DFT results

At the r2SCAN level, tetragonal Zr-Ni-Ru-Bi compound Zr2NiRuBi2 in I-42d shows a square root of the per-axis mean-square displacement (MSD) of Zr at 298 K of 0.069 Å, a square root of the per-axis mean-square displacement (MSD) of Ni at 298 K of 0.075 Å, a square root of the per-axis mean-square displacement (MSD) of Ru at 298 K of 0.065 Å and a square root of the per-axis mean-square displacement (MSD) of Bi at 298 K of 0.068 Å.
According to HSE06 + SOC, electrons in ScF3 in Pm-3m has a Seebeck coefficient at room temperature and a carrier concentration of 1e+18 cm⁻³ of -740 uV/K, a Seebeck coefficient at room temperature and a carrier concentration of 1e+19 cm⁻³ of -541 uV/K, a Seebeck coefficient at room temperature and a carrier concentration of 1e+20 cm⁻³ of -344 uV/K and a Seebeck coefficient at room temperature and a carrier concentration of 1e+21 cm⁻³ of -156 uV/K.
At the PBEsol + SOC level, hexagonal Hf-Co-Bi compound Hf6CoBi2 in P-62m shows an intrinsic resistivity at 300 K of 68.0 micro-ohm cm.
According to HSE06, Sr4CoTiO8 in Cmmm has an electronic part of the relative permittivity (εel) of 4.89, an optical refractive index of 2.21, a birefringence magnitude of 0.064, an electronic zero-frequency reflectivity R(0) of 0.142 and an electronic polarizability of 24.6 Å³ per formula unit.